amorphous Al2O3 with 7.2 OH per nm², Br atom (bonded to Al of the surface) of reacted SiBr4 (split into Br3HOSi (with OH from the slab, with no bond to the surface) and Br (on Al)), coverage 0.90 per nm² / r2SCAN on r2SCAN+rVV10 geometries (remark: one small patch, and a learned potential made the glass; the surface is metastable, as it has a lower form; other products may be lower) / ground-state partial charge on Br from Bader analysis: -0.80 e / Bader charge on Br in the core-hole state, including the charge of the hole: 0.04 e / adsorbate's uptake of Bader electrons in response to core ionisation (overstates the charge transfer): 0.13